Q: What does r2SCAN give for a Si dangling bond (backed by two O and one Si) with added OH near the interface of SiO2 on Si(001) (model 2) (d_int = 0.9 Å (in a-SiO2, from interface #1)) (remark: one site in one model; the defect moves or rebonds away from this site; the site was built around H, so may be tight; a lower structure may be missing; not checked against measurements)?
A: The ΔE_pass vs. O2 and H2 molecules, Fermi level at the Si midgap (exothermic < 0) is -3.88 eV and the energy change on passivation by H2O, giving off 1/2 H2, with the Fermi level at the centre of the silicon band gap (negative if energy is released) is -1.40 eV.